Calculated properties

crystal & symmetry & system & method & remark & result & expt. \\
\hline
B3As2Sb & I-4m2 & - & DD-r2SCANH & - & theoretical widest gap in the density of states around E$_{F}$ 1.444 eV; theoretical gap between the highest occupied and lowest unoccupied levels 1.444 eV & - \\
Y4Rh2Au & R-3m & - & PET-MAD-S 1.6 (machine-learned potential) & without LO-TO splitting & maximum zone-center phonon frequency (no LO-TO splitting) 175 cm⁻¹ & - \\
zinc chromium gallium selenide (Zn$_{2}$Cr$_{3}$GaSe$_{8}$) & R$\bar{3}$m & neutral Ga-on-Cr antisite defect (GaCr), 28-atom simulation cell & vdW-DF2 & not the ground state & net μ$_{spin}$ per cell 15 μB; largest on-site spin moment 2.873 μB & - \\
Sr$_{2}$LaSc$_{3}$Sn$_{2}$O$_{12}$ & R3 & - & MACE-MPA-0 (machine-learned potential) & - & shear modulus (VRH average) 66.53 GPa; Hill Young's modulus E$_{H}$ 170.0 GPa; single-crystal elastic constant C11 255.8 GPa; single-crystal elastic constant C12 114.0 GPa; single-crystal elastic constant C13 71.90 GPa; single-crystal elastic constant C33 162.9 GPa & - \\
Sc5BiTe4 & Immm & - & r²SCAN & - & density of states within about 0.2 eV of the Fermi energy 0.677 states/eV per atom & - \\
V3SnO8 & P1 & Ga substituting for V (site 3 of 3), 1 in 9 & HSE06 & - & lattice constant a 3.770 Å; lattice parameter b 6.415 Å; unit cell dimension c 6.549 Å; average bond length at the dopant site (5 nearest neighbors) 1.962 Å; ΔV/V (per-atom volumes) -0.282 % & - \\
yttrium nickel aluminum silicide (Y$_{2}$NiAl$_{4}$Si$_{2}$) & I4/mmm & neutral Ni-on-Si antisite defect (NiSi), 36-atom simulation cell & r²SCAN & - & mean outward displacement of first-shell atoms from the defect site -0.067 Å; largest atomic shift in the host crystal 0.111 Å & - \\
CsCd4P3 & P4/mmm & Ge substituting for P (4-fold site), 1 in 12 & HSE12s & - & theoretical gap between the highest occupied and lowest unoccupied levels 0.000 eV; largest on-site spin moment 0.245 μB & - \\
In(001) slab & P4$_{1}$32 & 8.1-Å-thick slab & GAM & doubtful: it includes the strain energy of another functional's geometry & surface energy γ 0.19 J m-2 & In (I4/mmm): mean surface energy = 0.63 J/m² (generally measured just below the melting point) \\
Ba$_{2}$SiTe$_{4}$ & Ama2 & - & PET-OMat-S (machine-learned potential) & - & formation enthalpy -1.07 eV atom⁻¹ & - \\
Mg$_{2}$Ge$_{2}$P$_{3}$Sb & C2 & - & SevenNet-l3i5 (machine-learned potential) & - & cell volume per atom 24.7 Å³ per atom & - \\
FeCo$_{4}$ intermetallic & P$\bar{3}$m1 & - & r²SCAN & - & formation enthalpy 0.03 eV atom⁻¹ & - \\
CrMnCoSi & F-43m & (110) surface, 7.9 Å film & PBEsol & doubtful & density of states within about 0.2 eV of the Fermi energy 0.809 states/eV per atom; electron spin polarization in an energy window around E$_{F}$ 14.30 %; largest on-site spin moment 2.846 μB & - \\
BaMg$_{4}$GeSi$_{2}$ & P4/mmm & - & HISS & - & density of states within about 0.4 eV of the Fermi energy 0.104 states/eV per atom & - \\
γ′-Ni3Al & Pm-3m & - & HSEsol & - & theoretical E$_{gap}$ 0.00 eV & band gap = 0 eV (Cu3Au type, a metal, no gap) \\
IrAl$_{3}$ intermetallic & P6$_{3}$/mmc & substitutional Pt on the Ir site (PtIr), 5.56% Pt-doped & rMS-RPBEl & - & density of states within about 0.4 eV of the Fermi energy 0.235 states/eV per atom & - \\
TiRhPdGa intermetallic & I$\bar{4}$m2 & substitutional Sn on the Ga site (SnGa), site fraction 1/8 & PET-MAD-S 1.6 (machine-learned potential) & - & ΔE$_{sub}$ 0.62 eV & - \\
Co3Ni & Pmmn & (100) surface, 6.0 Å film & PBEsol & - & total magnetic moment per atom 1.45 μB/atom & - \\
CaAuZn3 & C2/c & In substituting for Au, 1 in 6 & PBEsol & - & ΔE$_{sub}$ 0.85 eV & - \\
MgPb$_{3}$S$_{3}$Se(010) slab & Cm & 10.2-Å-thick slab & r²SCAN & - & surface energy γ 0.45 J m-2 & - \\
BeHg3S4 & P-43m & - & optB86b-vdW & - & formation enthalpy -0.41 eV atom⁻¹ & - \\
platinum nickel fluoride (PtNiF$_{2}$) & R$\bar{3}$m & - & PBEsol & - & density of states within about 0.2 eV of the Fermi energy 0.506 states/eV per atom; mean magnitude of the group velocity on the Fermi surface 4.005 10⁵ m/s; electron spin polarization in an energy window around E$_{F}$ 1.25 %; single-crystal elastic constant C11 155.4 GPa; single-crystal elastic constant C12 64.65 GPa; single-crystal elastic constant C13 2.02 GPa & - \\
Sc$_{4}$Pd$_{2}$NiZn intermetallic & R$\bar{3}$m & (11$\bar{2}$0) surface, 6.9-Å-thick slab & r²SCAN & - & surface energy γ 1.32 J m-2 & - \\
K$_{2}$FeCuC$_{6}$N$_{6}$ & P$\bar{1}$ & neutral vacancy on the N sublattice (VN) (site 3 of 3), supercell size: 32 atoms, reference: pure elements & r²SCAN & doubtful: it includes the strain energy of another functional's geometry & defect formation energy 3.84 eV & - \\